First-principles data

DFT (PBEsol) predicts that TaNbN [P4/nmm] (remark: without LO-TO splitting) has a highest Γ-point phonon frequency of 591 1/cm.
AM05 gives a sheet of ordered W<sub>0.5</sub>Mo<sub>0.5</sub>S<sub>2</sub> (ε<sub>xx</sub> = +2%, other strain components zero, x ∥ shortest lattice vector) a theoretical smallest direct gap of 1.716 eV.
PET-OMAD-S (machine-learned potential) gives NiAs-type BeTe [P63/mmc] a volume of 19 Å³/atom.
vdW-DF gives SnSi<sub>2</sub> [C2/m] (same cell size and shape as GeSi<sub>2</sub>) a DOS near E<sub>F</sub> (about ±0.4 eV) of 0.108 states/eV per atom.
DFT (LDA) gives PbAl<sub>2</sub>HfO<sub>6</sub> [Imm2] a directionally averaged hole effective mass (harmonic mean) of 1.193 m0.
DFT (LDA) predicts that BiI3 [C2/m] has a theoretical band gap of 2.1 eV. When BiI3 (rhombohedral, R-3) is measured, the band gap is 1.78 eV (indirect).
PBE+D3(BJ) predicts that IrPtO4 [P-3m1] (-0.8% biaxial strain in the (0001) plane) has a volume of 12 Å³/atom.
DFT (PBEsol) predicts that Fe<sub>2</sub>PtNi [Cmmm] (-1.5% (010) biaxial strain) has an a of 5.048 angstrom, a length of lattice vector b of 7.415 angstrom, a c-axis length of 2.569 angstrom, a density of 12.62 g/cm3, a mean NN distance of 2.524 angstrom and a minimum first-shell coordination distance d<sub>min</sub> of Fe of 2.524 angstrom.
PET-OMat-S (machine-learned potential) predicts that Y<sub>3</sub>Sc<sub>3</sub>FeSb<sub>2</sub> [Amm2] ([010] axis strained uniaxially by -1%) has a volume of 24 Å³/atom.
SevenNet-l3i5 (machine-learned potential) gives InCuO [C2/m] (remark: without LO-TO splitting) a highest Γ-point phonon frequency of 663 1/cm.
DFT (PBEsol) gives ordered Si<sub>2.5</sub>Ge<sub>0.5</sub>N<sub>4</sub> [Pm] ([010] axis strained uniaxially by +1.2%) a volume of 11 Å³/atom.
DFT (r2SCAN) predicts that Y<sub>3</sub>Ga<sub>8</sub> [Immm] has a ΔH<sub>f</sub> of -0.6 eV atom⁻¹.